First-principles data

amorphous GaF3, reaction Ga(PMe3)* + 3 F* → Ga vacancy + GaF3(PMe3)(g) at a top Ga atom (originally bonded to 5 F), 1.39 nm² cell
functional: HSE06-D3(BJ)//r²SCAN+rVV10
remark: not checked against measurements; a state may be metastable; one site of one small amorphous model
desorption energy of the etch product: 2.87 eV